DFT results

At the LAK ΔSCF on r2SCAN geometries level, a Hf atom (bonded to 6 O at 1.96 to 2.25 Å and 1 N at 2.88 Å; 2.8 Å from the defect's centre; 2.8 Å into the monoclinic HfO2(010) from the electrode's outer plane) at an O vacancy (2.0 Å into the monoclinic HfO2(010) from the electrode's outer plane) in a stack of TiN(001)/m-HfO2(010)/TiN(001) stack (remark: atoms' shifts narrowly missed their lab check; one small model of the interface; the stack has a lower, rebuilt form; the oxide's binding energies are probably too high) shows a Hf 4f binding energy relative to gas-phase HfF4 (solid referenced to the Fermi level, gas to the vacuum level) of -8.38 eV.